DFT results

When the gas-phase ligand exchange Sc(Me-amd)Cp2 + AlH3 → ScH(Me-amd)Cp + AlH2Cp (Me-amd: N,N'-dimethylacetamidinate) is calculated with ωB97X-D3(BJ), the length of the new scandium–hydrogen bond in the first reaction product is 1.84 angstrom, the first-product Mayer bond order for the newly created Sc–H bond is 0.94, the charge on Sc in the first product from Hirshfeld population analysis is 0.44 e, the r_Al–C (new bond in product 2) is 2.23 angstrom, the Al–C Mayer bond order in the second product (new bond) is 1.88 and the Hirshfeld charge of the aluminum atom in the second product is 0.40 e.